Calculated properties

Within r²SCAN+SOC, a neutral Si-site vacancy (V_Si) in cubic IrRhCuSi [F-43m] (32 atoms per supercell) (remark: doubtful: the average over energy may be far from the value at the Fermi level itself, and can even change the other way) is found to have a density of states N(E) averaged over approximately EF ± 0.4 eV of 0.662 states/eV per atom. Within DFT-PBEsol, Al incorporated on the Ga sublattice (Al_Ga) (site 3 of 3) in orthorhombic Mg2AgGa8 [Cmmm] (1 out of 24) is found to have a density of states N(E) averaged over approximately EF ± 0.4 eV of 0.357 states/eV per atom. Within DFT-HSE06, Sb incorporated on the Sn sublattice (Sb_Sn) in tetragonal La9AlSn2 [P4/mmm] (1 out of 4) is found to have a density of states N(E) averaged over approximately EF ± 0.4 eV of 0.998 states/eV per atom. Within DFT-HSE06, Fe incorporated on the Al sublattice (Fe_Al) (next to 6 Al, 1 Co, 1 Cu and 3 Rh) in trigonal RhCoCu2Al6 [P3m1] (1 out of 18) is found to have a density of states N(E) averaged over approximately EF ± 0.4 eV of 0.236 states/eV per atom, a spin polarisation of the electronic states near the Fermi level of -21.16 %, a total spin moment per cell of 8.027 Bohr magnetons and a maximum local spin moment of 3.536 Bohr magnetons. V3Co [Pm-3n] was studied in MS1, where its density of states N(E) averaged over approximately EF ± 0.4 eV equals 0.931 states/eV per atom. Within DFT-HSE06, trigonal In3B3P5As [P3m1] (remark: doubtful: the average over energy may be far from the value at the Fermi level itself, and can even change the other way) is found to have a density of states N(E) averaged over approximately EF ± 0.4 eV of 0.035 states/eV per atom. Within DFT-HSE06, Bi incorporated on the Ge sublattice (Bi_Ge) (site 1 of 3) in tetragonal La2Cu4Ge3As [P4mm] (1 out of 9) is found to have a density of states N(E) averaged over approximately EF ± 0.4 eV of 0.211 states/eV per atom. Experiment gives V2O3 (R-3c) an ordered moment of 1.2 μB (for V). corundum-type V2O3 [R-3c] was studied in MVS, where its density of states N(E) averaged over approximately EF ± 0.4 eV equals 0.654 states/eV per atom, its spin polarisation of the electronic states near the Fermi level equals 97.02 % and its maximum local spin moment equals 1.852 Bohr magnetons. Ta incorporated on the Mo sublattice (Ta_Mo) in tetragonal V2MoAl [P42/mmc] (1 out of 8) was studied in r²SCAN+rVV10, where its density of states N(E) averaged over approximately EF ± 0.4 eV equals 1.141 states/eV per atom. A15 V3Ir was studied in DFT (LDA), where its density of states N(E) averaged over approximately EF ± 0.4 eV equals 0.859 states/eV per atom. Within HISS, tetragonal MgY2Ga2 [P4/mbm] is found to have a density of states N(E) averaged over approximately EF ± 0.4 eV of 0.535 states/eV per atom. monoclinic BaAgAlGaSn [C2] was studied in DFT-r2SCAN, where its density of states N(E) averaged over approximately EF ± 0.4 eV equals 0.335 states/eV per atom and its BaAgAlGa2–BaAgAlSn2 mixing energy (Imm2 endmembers as reference) equals -16.43 meV/atom. A neutral native La interstitial (La_i) in tetragonal ordered La4Si0.5Ge2.5 [I-4] (28 atoms per supercell) was studied in DFT (LDA), where its density of states N(E) averaged over approximately EF ± 0.4 eV equals 0.646 states/eV per atom. Ag incorporated on the Si sublattice (Ag_Si) in hexagonal Co3Si [P63/mmc] (1 out of 6) was studied in DFT-r2SCAN (remark: doubtful: the cells may be in different spin or electronic states, so their differences needn't come from the stated change), where its density of states N(E) averaged over approximately EF ± 0.4 eV equals 0.934 states/eV per atom. Zr substituting for Hf in ScHfCoZn [P4mm] (12.5% Zr) was studied in DFT-PBEsol (remark: doubtful: the cells may be in different spin or electronic states, so their differences needn't come from the stated change), where its density of states N(E) averaged over approximately EF ± 0.4 eV equals 0.788 states/eV per atom. Within vdW-DF2, a neutral Ga-on-Se antisite defect (Ga_Se) in cubic Cr2GaSe4 [Fd-3m] (28 atoms per supercell) is found to have a density of states N(E) averaged over approximately EF ± 0.4 eV of 0.433 states/eV per atom, a spin polarisation of the electronic states near the Fermi level of 12.67 %, a total spin moment per cell of 26.25 Bohr magnetons and a maximum local spin moment of 3.175 Bohr magnetons. Cu incorporated on the Pt sublattice (Cu_Pt) (next to 4 Co and 8 Fe) in monoclinic Fe4CoPt3 [C2/m] (1 out of 12) was studied in DFT-HSE06 (remark: doubtful: the cells may differ in a second way, such as a distortion that only some of them made, so their differences needn't come from the stated change), where its density of states N(E) averaged over approximately EF ± 0.4 eV equals 0.230 states/eV per atom, its spin polarisation of the electronic states near the Fermi level equals -13.39 %, its total spin moment per cell equals 65.29 Bohr magnetons and its maximum local spin moment equals 3.576 Bohr magnetons. Pb incorporated on the Sn sublattice (Pb_Sn) in tetragonal PdAgSn4 [P4/mmm] (1 out of 16) was studied in DFT (LDA) (remark: doubtful), where its density of states N(E) averaged over approximately EF ± 0.4 eV equals 0.469 states/eV per atom. A neutral Mg-on-Ru antisite defect (Mg_Ru) in cubic MgTaRu2 [Fm-3m] (32 atoms per supercell) was studied in DFT-PBEsol, where its density of states N(E) averaged over approximately EF ± 0.4 eV equals 0.598 states/eV per atom. Within DFT-HSE06, Li substituting for Cu (site 3 of 3) in Sr2LaCu9 [C2/m] (1 in 27) is found to have a density of states N(E) averaged over approximately EF ± 0.4 eV of 0.418 states/eV per atom. Co incorporated on the Ni sublattice (Co_Ni) (5-fold site) in orthorhombic Sr2CuNi3Sb4 [C222] (1 out of 9) was studied in DFT-PBEsol, where its density of states N(E) averaged over approximately EF ± 0.4 eV equals 0.511 states/eV per atom. A neutral native Cu interstitial (Cu_i) in tetragonal TiCuSb [I4/mmm] (30 atoms per supercell) was studied in DFT (LDA), where its density of states N(E) averaged over approximately EF ± 0.4 eV equals 0.672 states/eV per atom. A neutral Rh vacancy (next to 3 Ga and 6 Pu) in PuRhGa [P31m] (27-atom cell) was studied in DFT-PBEsol (remark: not the ground state), where its density of states N(E) averaged over approximately EF ± 0.4 eV equals 2.207 states/eV per atom, its spin polarisation of the electronic states near the Fermi level equals 69.66 %, its total spin moment per cell equals 46.33 Bohr magnetons and its maximum local spin moment equals 4.738 Bohr magnetons. A neutral native S interstitial (S_i) in tetragonal KCu4S3 [P4/mmm] (32 atoms per supercell) was studied in DFT-HSE06, where its density of states N(E) averaged over approximately EF ± 0.4 eV equals 0.301 states/eV per atom. Within DFT-PBEsol, C incorporated on the N sublattice (C_N) (site 1 of 4) in monoclinic ordered Hf0.625Zr0.375N [P2/m] (12.5% C doping) is found to have a density of states N(E) averaged over approximately EF ± 0.4 eV of 0.272 states/eV per atom. Lu incorporated on the Y sublattice (Lu_Y) in tetragonal YCu2O4 [I41/a] (1 out of 4) was studied in PBEsol+SOC, where its density of states N(E) averaged over approximately EF ± 0.4 eV equals 0.396 states/eV per atom, its total spin moment per cell equals 3.378 Bohr magnetons, its maximum local spin moment equals 0.230 Bohr magnetons and its magnitude of the largest atomic orbital magnetic moment equals 0.009 Bohr magnetons. Within MS1, a neutral native P interstitial (P_i) in tetragonal Ag8P [I4/mmm] (27 atoms per supercell) is found to have a density of states N(E) averaged over approximately EF ± 0.4 eV of 0.266 states/eV per atom. A neutral P vacancy (next to 2 Ga and 2 In) in In3GaP2Sb2 [Pm] (32-atom cell) was studied in mBEEF, where its density of states N(E) averaged over approximately EF ± 0.4 eV equals 0.192 states/eV per atom. Within BEEF-vdW, orthorhombic HfTaV2Ge2 [Cmcm] is found to have a density of states N(E) averaged over approximately EF ± 0.4 eV of 0.482 states/eV per atom. Within DFT-r2SCAN, Nb incorporated on the Hf sublattice (Nb_Hf) (site 1 of 2) in hexagonal Hf4ZnC2Sb [P-6m2] (1 out of 16) is found to have a density of states N(E) averaged over approximately EF ± 0.4 eV of 0.442 states/eV per atom. tetragonal La2Au2Ga [P4/mbm] was studied in r²SCAN+SOC, where its density of states N(E) averaged over approximately EF ± 0.4 eV equals 0.650 states/eV per atom. NbTiS2Se2 [C2/m] was studied in HSEsol, where its density of states N(E) averaged over approximately EF ± 0.4 eV equals 0.364 states/eV per atom.